crystal; symmetry; theory; formation enthalpy [eV atom⁻¹]
CuScO; R3; r2SCAN; -2.13
Ba3Si(BF4)4F6; P1; r2SCAN; -3.58
Gd3InO6; R-3; r2SCAN; -3.25
ZnSnSe2; Pnma; r2SCAN+rVV10; -0.60
Zr7B3; R-3m; r2SCAN; -0.45
Sc2Ag3Sb3; Cmcm; r2SCAN+rVV10; -0.51
GeSb2S7; P-1; r2SCAN+rVV10; -0.21
Fe5N; Pmma; r2SCAN; -0.03
CoPd7S2; P1; r2SCAN; -0.17
SrW4Ge; Pmma; r2SCAN; -0.17
CmPS3; P21/m; r2SCAN+rVV10; -1.26
CuGa3O6; R3; r2SCAN; -1.67
Ru2P2Se; Cmc21; r2SCAN+rVV10; -0.46
CaRuSb2Te6; P2/m; r2SCAN; -0.52
Nb4CrC4; I4/m; r2SCAN; -0.55
GeSb2O7; C2/c; r2SCAN+rVV10; -1.59
YTaN; P4/nmm; r2SCAN; -1.28
DyAl2PBr6; Ccce; r2SCAN+rVV10; -1.36
SrMnO2(SO4); P-1; r2SCAN+U; -2.10
Ni2ZrO4; P41; r2SCAN+U; -2.19
InTa3N6; Ia-3; r2SCAN; -0.96
BiVO4; C2/c; r2SCAN; -2.04
CaCu2MnTc4O12; Immm; r2SCAN+U; -1.79
SrAu2O4; I41/a; r2SCAN+rVV10; -1.29